Calculated properties

SevenNet-0 (machine-learned potential) gives Fe2BiSbO8 in No. 71 (+2.4% uniaxial strain parallel to [100]) an elastic strain energy of 4.154 meV atom⁻¹ and a σ (uniaxial, tension positive) of 4.565 GPa. WC gives hafnium silicate (HfSiO4) in No. 141 ((100)-plane biaxial strain: +2%, cell clamped out of plane) an elastic strain energy of 15.63 meV atom⁻¹ and an avg. in-plane stress (+ = tension) of 11.14 GPa. MACE-MPA-0 (machine-learned potential) gives diplatinum silicide (Pt2Si) in No. 139 (ε = +2% along [001], all other strain components zero) (remark: doubtful) an elastic strain energy of 4.340 meV atom⁻¹ and a σ (uniaxial, tension positive) of 4.220 GPa. PET-OMAD-S (machine-learned potential) predicts that GaAlB2N4 in No. 38 ((001)-plane biaxial strain: +1.6%, cell clamped out of plane) has an elastic strain energy of 7.383 meV atom⁻¹ and an avg. in-plane stress (+ = tension) of 8.722 GPa.